Simulation summary

Q: What does DD-PBE0 on HSE06 geometries give for Al on Hf's site next to W on Hf's site in monoclinic HfO2 (space group P21/c) (charge -1, spin 1, about C1 symmetry, nucleus: W with 7 O at 2.04 to 2.20 Å, part of the defect and with the most spin) (remark: transition-metal guests' couplings missed their lab check; the orbital term is left out, and may be large; the isotropic part lacks core polarization)?
A: The axial ¹⁸³W hyperfine coupling b (A∥ = a + 2b) is -9.58 MHz.